DFT results

gas-phase dissociation HNEt2 → CH3CH2NHCH2CH2 + H, parent molecule: diethylamine
functional: CCSD(T)//ωB97X-D3(BJ)
remark: not checked against measurements
BDE at 0 K: 4.31 eV

gas-phase dissociation InMe2(SiH3) → InMe(SiH3) + CH3
functional: r²SCAN-D4//ωB97X-D3(BJ)
remark: not checked against measurements
BDE at 0 K: 2.39 eV

the gas-phase dissociation HfCl2(NMe2)2 → HfCl2(NMe2) + NMe2
functional: PBE0-D3(BJ)//ωB97X-D3(BJ)
remark: not checked against measurements
BDE at 0 K: 4.01 eV

removal of one fluorine atom from an isolated SnOF molecule to leave SnO
functional: CCSD(T)//ωB97X-D3(BJ)
remark: not checked against measurements
BDE at 0 K: 2.82 eV

splitting of CoO(g) into atomic cobalt and atomic oxygen
functional: B2GP-PLYP-D3(BJ)//ωB97X-D3(BJ)
remark: not checked against measurements; spin-contaminated
BDE at 0 K: 3.36 eV

gas-phase dissociation Ru(allyl)2(CO)2 → Ru(allyl)2(CO) + CO
functional: B2GP-PLYP-D3(BJ)//ωB97X-D3(BJ)
remark: not checked against measurements
BDE at 0 K: 1.74 eV

the gas-phase dissociation TeCl(OiPr) → Te(OiPr) + Cl
functional: B2GP-PLYP-D3(BJ)//ωB97X-D3(BJ)
remark: not checked against measurements
BDE at 0 K: 2.67 eV

removal of one chlorine atom from an isolated AlCl<sub>2</sub> molecule to leave AlCl
functional: B2GP-PLYP-D3(BJ)//ωB97X-D3(BJ)
remark: not checked against measurements
BDE at 0 K: 2.99 eV

gas-phase dissociation LaMe2 → LaMe + CH3
functional: r²SCAN-D4//ωB97X-D3(BJ)
remark: not checked against measurements
BDE at 0 K: 2.41 eV

removal of one chlorine atom from an isolated SiCl<sub>2</sub>(NH<sub>2</sub>)<sub>2</sub> molecule to leave SiCl(NH<sub>2</sub>)<sub>2</sub>
functional: B2GP-PLYP-D3(BJ)//ωB97X-D3(BJ)
remark: not checked against measurements
BDE at 0 K: 4.87 eV

gas-phase dissociation PhNO2 → C6H4NO2 (SMILES O=[N+]([O-])c1[c]cccc1) + H, parent molecule: nitrobenzene
functional: r²SCAN-D4//ωB97X-D3(BJ)
remark: not checked against measurements
BDE at 0 K: 4.68 eV

gas-phase dissociation Nb(NtBu)F3 → NbF3 + NtBu
functional: ωB97M-V//ωB97X-D3(BJ)
remark: not checked against measurements; a ground state's spin is unsure
BDE at 0 K: 5.51 eV

gas-phase dissociation NiCl2(SMe2) → NiCl(SMe2) + Cl
functional: ωB97M-V//ωB97X-D3(BJ)
remark: not checked against measurements
BDE at 0 K: 3.16 eV

the gas-phase dissociation Ru(allyl)Cl(CO) → RuCl(CO) + allyl
functional: B2GP-PLYP-D3(BJ)//ωB97X-D3(BJ)
remark: not checked against measurements; a ground state's spin is unsure
BDE at 0 K: 3.68 eV

WCl<sub>5</sub> + OH dissociation channel of the isolated WCl<sub>5</sub>(OH) molecule
functional: ωB97M-V//ωB97X-D3(BJ)
remark: not checked against measurements
BDE at 0 K: 2.69 eV

gas-phase dissociation LaCl3(SMe2) → LaCl3 + Me2S
functional: B2GP-PLYP-D3(BJ)//ωB97X-D3(BJ)
remark: not checked against measurements
BDE at 0 K: 1.24 eV

gas-phase dissociation CoCl2(PMe3) → CoCl(PMe3) + Cl
functional: B2GP-PLYP-D3(BJ)//ωB97X-D3(BJ)
remark: not checked against measurements
BDE at 0 K: 3.17 eV

gas-phase dissociation SnMe3(NC4H8) → SnMe2(NC4H8) + CH3, ligand: pyrrolidino
functional: B2GP-PLYP-D3(BJ)//ωB97X-D3(BJ)
remark: not checked against measurements
BDE at 0 K: 2.76 eV

gas-phase dissociation MoMeF2 → MoF2 + CH3
functional: CCSD(T)//ωB97X-D3(BJ)
remark: not checked against measurements
BDE at 0 K: 2.60 eV

gas-phase dissociation MnCp(NH2) → MnCp + NH2
functional: B2GP-PLYP-D3(BJ)//ωB97X-D3(BJ)
remark: not checked against measurements
BDE at 0 K: 3.24 eV

gas-phase dissociation SiH(NMe2) → SiH + NMe2
functional: PBE0-D3(BJ)//ωB97X-D3(BJ)
remark: not checked against measurements
BDE at 0 K: 3.94 eV

gas-phase dissociation Mo(CO)4(SMe2) → Mo(CO)3(SMe2) + CO
functional: PBE0-D3(BJ)//ωB97X-D3(BJ)
remark: not checked against measurements
BDE at 0 K: 1.75 eV

removal of one fluorine atom from an isolated AlF<sub>2</sub> molecule to leave AlF
functional: PBE0-D3(BJ)//ωB97X-D3(BJ)
remark: not checked against measurements
BDE at 0 K: 4.50 eV

gas-phase dissociation GaMe(OSiH3) → Ga(OSiH3) + CH3
functional: CCSD(T)//ωB97X-D3(BJ)
remark: not checked against measurements
BDE at 0 K: 0.75 eV